First-principles data

- Cd4HgSe2Te3 (space group R3m): r2SCAN computed band gap E_g 0.33 eV
- WTa2S5Se (space group Cm, #8), isolated sheet, 1-layer slab: LDA (remark: doubtful: it includes the strain energy of another functional's geometry) ΔH_f -1.06 eV/atom